DFT results

compound	space group	theory	remark	result
Hf2O8SiZr	P-42m, tetragonal	mBJ	-	calculated lowest direct bandgap 5.201 eV
BCFeZr	P4/nmm, tetragonal	MACE-MPA-0 (machine-learned potential)	not the ground state	heat of formation -0.53 eV per atom
Ni3Pt2	I4/mmm, tetragonal	SevenNet-0 (machine-learned potential)	-	heat of formation -0.05 eV per atom
HfMnRhGe	F-43m	PET-OMat-S+D3(BJ) (machine-learned potential)	-	polycrystalline P-wave velocity 5.232 km/s; aggregate shear-wave velocity V_S 2.795 km/s; Debye temperature Θ_D from the average sound velocity 383.7 K